Ga₂AlInN₂As₂ (space group No. 156) | DFT (PBE) | near-Fermi-level density of states (DOS, window half-width ≈ 0.2 eV): 0.188 states/eV per atom
RuCo (space group P3m1), +1.6% uniaxial strain along [0001] | DFT (PBEsol) | near-Fermi-level density of states (DOS, window half-width ≈ 0.2 eV): 1.047 states/eV per atom | spin polarization P close to the Fermi level: -11.13 % | max. atomic spin moment m_s: 1.443 μ_B | strain energy: 3.945 meV atom⁻¹ | applied uniaxial stress (σ > 0 for tension): 6.732 GPa
Li2Zn (space group P6/mmm) | r2SCAN meta-GGA | near-Fermi-level density of states (DOS, window half-width ≈ 0.2 eV): 0.349 states/eV per atom | average Fermi velocity: 9.165 10⁵ m/s | shear modulus (VRH average): 18.81 GPa | isotropic Young's modulus in the Voigt–Reuss–Hill (VRH) scheme: 47.16 GPa | elastic stiffness coefficient c11: 63.83 GPa | elastic stiffness coefficient c12: 15.59 GPa
Si₂CGe (space group No. 156) | DFT (PBE) | near-Fermi-level density of states (DOS, window half-width ≈ 0.2 eV): 0.179 states/eV per atom
WC-type VC, +2% biaxial strain in the (0001) plane | WC | near-Fermi-level density of states (DOS, window half-width ≈ 0.2 eV): 0.704 states/eV per atom | average Fermi velocity: 2.707 10⁵ m/s | spin polarization P close to the Fermi level: -5.16 % | max. atomic spin moment m_s: 0.641 μ_B | strain energy: 11.64 meV atom⁻¹ | average in-plane normal stress (+ tensile, − compressive): 10.05 GPa
ZrTi3Si4 (space group Pmmm) | DFT-LDA | near-Fermi-level density of states (DOS, window half-width ≈ 0.2 eV): 0.556 states/eV per atom
PtPdSi₂ (space group No. 26), +4.5% shear strain between [010] and [100] | DFT (PBEsol) | near-Fermi-level density of states (DOS, window half-width ≈ 0.2 eV): 0.250 states/eV per atom | strain energy: 8.097 meV atom⁻¹ | τ_shear: 3.910 GPa
GeSe₂ (space group No. 164) | r2SCAN meta-GGA | near-Fermi-level density of states (DOS, window half-width ≈ 0.2 eV): 0.179 states/eV per atom | average Fermi velocity: 3.010 10⁵ m/s